compound	system	theory	remark	result
bare cubic TaN(100), distorted	F atom (bonded to W) of intact adsorbed WF6, coverage 0.65 per nm²	r²SCAN ΔSCF on r²SCAN+rVV10 geometries	its lab check passed, but had no case like this; the thin slab distorts; the surface is metastable, as it has a lower form; a lower magnetic state wasn't used; the slab is probably too thin, so it may be 0.4 eV off; a bond of the surface opens	F 1s BE (vs. EF, one-point calibration to experiment) 683.45 eV
clean GaN(10-10) slab	F atom (in F5W; bonded to W, and to Ga of the surface) of the adsorbed product of the step WF6 → WF5* + F*, surface concentration Γ = 1.01 nm⁻²	HSE06 ΔSCF on r²SCAN+rVV10 geometries	its lab check passed, but had no case like this; the product may have lower forms	F 1s BE (vs. E_vac of the adsorbate-free surface, one-point calibration to experiment) 690.83 eV
dimerized Si(100) (2×1) fully covered by NH2/H pairs, one per dimer, with the NH2 groups in line along one side of the row	F atom (bonded to Si of the surface; one of 2 alike) of reacted SF6 (split into F4S (with no bond to the surface) and 2 × F (on Si)), surface concentration Γ = 0.85 nm⁻²	r²SCAN ΔSCF on r²SCAN+rVV10 geometries	its lab check passed, but had no case like this; other products may be lower	F 1s BE (vs. E_vac of the adsorbate-free surface, one-point calibration to experiment) 689.89 eV
adsorbate-free Cu(111)	F atom (in F5Mo; bonded to Mo, and to Cu of the surface; F-Mo 1.94 Å, F-surface Cu 2.14 Å; one of 2 alike) of the adsorbed product of the step MoF6 → MoF5* + F*, surface concentration Γ = 1.14 nm⁻²	r²SCAN ΔSCF on r²SCAN+rVV10 geometries	its lab check passed, but had no case like this; may be in another magnetic state; the product may have lower forms	F 1s BE (vs. EF, one-point calibration to experiment) 683.24 eV
bare amorphous Al2O3 substrate	F atom (bonded to W, and to Al of the surface; one of 2 alike) of intact adsorbed WF6, surface concentration Γ = 0.90 nm⁻²	PBEsol ΔSCF on r²SCAN+rVV10 geometries	its lab check passed, but had no case like this; one small patch, and a learned potential made the glass; partly dissociated, with a bond stretched by over 18%; at best metastable, as a reacted form is lower	F 1s BE (vs. E_vac of the adsorbate-free surface, one-point calibration to experiment) 692.23 eV
AlN(0001), with three F for every four top Al atoms	F atom (bonded to W, and to Al of the surface; one of 2 alike) of intact adsorbed WF6, coverage 1.00 per nm²	PBEsol ΔSCF on r²SCAN+rVV10 geometries	its lab check passed, but had no case like this; the slab has an unscreened polarization field; the slab's own field lowers the top's lines by roughly 0.55 eV against the substrate's; a bond of the surface opens	F 1s BE (vs. E_vac of the adsorbate-free surface, one-point calibration to experiment) 693.21 eV
HfO2(001) (monoclinic, clean surface)	F atom (bonded to Si, and to Hf of the surface; F-Si 1.71 Å, F-surface Hf 2.20 Å) of intact adsorbed SiF4, surface concentration Γ = 0.95 nm⁻²	r²SCAN ΔSCF on r²SCAN+rVV10 geometries	its lab check passed, but had no case like this; the surface is metastable, as it has a lower form; at best metastable, as a reacted form is lower; a bond of the surface opens	F 1s BE (vs. E_vac of the adsorbate-free surface, one-point calibration to experiment) 693.17 eV
(111) facet of Y2O3 in the bixbyite structure, hydroxylated to 3.1 bridging OH per nm²	F atom (in C2F3O2; bonded to C, and to Y of the surface) of the adsorbed product of the step OH* + CF3COOH → O2CCF3* + H2O, surface concentration Γ = 0.52 nm⁻²	PBEsol ΔSCF on r²SCAN+rVV10 geometries	its lab check passed, but had no case like this; the product may have lower forms	F 1s BE (vs. E_vac of the adsorbate-free surface, one-point calibration to experiment) 692.86 eV
adsorbate-free hexagonal La2O3(0001)	F atom (bonded to Mo, and to La of the surface) of intact adsorbed MoF6, surface concentration Γ = 0.83 nm⁻²	r²SCAN ΔSCF on r²SCAN+rVV10 geometries	its lab check passed, but had no case like this; partly dissociated, with a bond stretched by over 18%; at best metastable, as a reacted form is lower; a bond of the surface opens; a little less sure, as it converged slowly	F 1s BE (vs. E_vac of the adsorbate-free surface, one-point calibration to experiment) 689.22 eV
(111) surface of iridium with 25% of its fcc hollows occupied by oxygen in a 2×2 superstructure	F atom (bonded to C, and to Ir of the surface) of intact adsorbed CF3, surface concentration Γ = 0.98 nm⁻²	RPBE ΔSCF on r²SCAN+rVV10 geometries	its lab check passed, but had no case like this; a bond of the surface opens	F 1s BE (vs. EF, one-point calibration to experiment) 685.31 eV
hydroxylated wurtzite ZnO(0001) (5.6 bridging OH/nm²)	F atom (bonded to Zn of the surface; accepting an H bond from O) of reacted NF3 (split into NO (with O from the slab, on O) and 3 × F (on Zn)), surface concentration Γ = 0.92 nm⁻²	r²SCAN ΔSCF on r²SCAN+rVV10 geometries	its lab check passed, but had no case like this; the slab has an unscreened polarization field; the slab's own field lowers the top's lines by roughly 0.2 eV against the substrate's; other products may be lower	F 1s BE (vs. E_vac of the adsorbate-free surface, one-point calibration to experiment) 686.93 eV